1. substitutional Cu on the Ru site at the Σ3 (112)[1-10] symmetric tilt grain boundary of CsCl-type RuAl, one solute atom per 0.87 nm²: RPBE (remark: not checked against measurements) segregation energy at the most stable site, relative to a substitutional site in bulk RuAl (negative = favorable segregation) -0.13 eV